Simulation summary

crystal  space group  theory  remark  result
BiVS2  P-1  DFT-r2SCAN  -  mean Bader charge on bismuth atoms 0.49 e; mean Bader charge on vanadium atoms 1.54 e; mean Bader charge on sulfur atoms -1.01 e
ordered TaMnIrGa0.5Al0.5  P-4m2, #115  DFT-r2SCAN  -  elastic modulus c11 438 GPa; elastic modulus c12 149 GPa; elastic modulus c13 174 GPa; elastic modulus c33 414 GPa; elastic modulus c44 145 GPa; elastic modulus c66 120 GPa
CaOs2P2  I4/mmm, #139  DFT-r2SCAN  -  reflectance at 450 nm 39 %; reflectance at 550 nm 43 %; reflectance at 633 nm 34 %; reflectance at 650 nm 32 %
Ni2In-type MnCoSi  P63/mmc  DFT-r2SCAN  -  CIELAB lightness 79; a* value -2; yellowness (b*) 9; chroma C* 9
Mg3CuAg4  I4/mmm  DFT-r2SCAN  -  shortest Cu–Ag bond length 2.76 Å; shortest Mg–Ag bond length 2.76 Å
ScFe2P2  I4/mmm  DFT-r2SCAN  -  formation energy per atom -0.85 eV per atom
Ni5ZnS  P4/mmm, #123  DFT-r2SCAN  metallic, and in good metals electrons carry most of the heat  Pugh's ductility index (B/G) 2.26; v_l 6.09 km s⁻¹; shear sound velocity 3.21 km s⁻¹; mean sound velocity v_m 3.59 km s⁻¹; characteristic Debye temperature Θ 478 K; κ_L,min 1.4 W/mK
Eu3Ir2H12  P-3m1, #164  DFT-r2SCAN  -  effective mass of electrons in the (001) plane 0.87 m₀; electron effective mass along c 1.6 m₀